| compound | symmetry | method | small-sphere absorption in water over the 400–700 nm range [μm²/μm³] | small-sphere absorption in water over the 700–1350 nm range [μm²/μm³] |
|---|---|---|---|---|
| Zr$_{2}$CoPTe | P6$_{3}$/mmc | DFT-r2SCAN | 9.3 | 2.9 |
| PdPt$_{3}$Ge$_{4}$ | Pm | DFT-r2SCAN | 12 | 5.8 |
| SrPd$_{2}$Ag$_{3}$ | P6/mmm | DFT-r2SCAN | 27 | 7.2 |
| TiNb$_{2}$Al$_{2}$ | P4/mbm | DFT-r2SCAN | 13 | 6.3 |
| BaSrPd$_{2}$Al$_{4}$ | Amm2 | DFT-r2SCAN | 27 | 7.2 |
| RbPdH$_{3}$ | P6$_{3}$/mmc | DFT-r2SCAN | 38 | 0.82 |
| Mg$_{3}$Ag$_{12}$Al | P4/mmm | DFT-r2SCAN | 28 | 0.59 |
| AuSn2 | I4/mcm | DFT-r2SCAN | 7.1 | 2.3 |